Within r2SCAN, Mn diffusion along the coincidence interface of Cu(111) with N-terminated TiN(111) (matched at 4:3 surface cells, rotated by 30°, TiN strained by -2.4% and -2.4%) (remark: this method missed its lab check; an idealized interface) is found to have a migration energy of the Mn–vacancy pair on Cu sites along [1̄01] of 0.84 eV and a migration energy of the Mn–vacancy pair on Cu sites along [12̄1] of 0.84 eV.
Within r2SCAN, Mn diffusion in bulk Cu (remark: this method missed its lab check) is found to have a migration barrier of the Mn_Cu–V_Cu complex of 0.76 eV.